Computed values

compound  symmetry  case  method  result
orthorhombic Cu<sub>2</sub>GeSe<sub>2</sub>S  Imm2, no. 44  (100) face  DFT (r2SCAN)  surface energy 0.4 J m⁻²
rhombohedral Sc<sub>3</sub>MoO<sub>6</sub>  R-3, no. 148  -  r2SCAN+U  cell volume per atom 12 Å^3/atom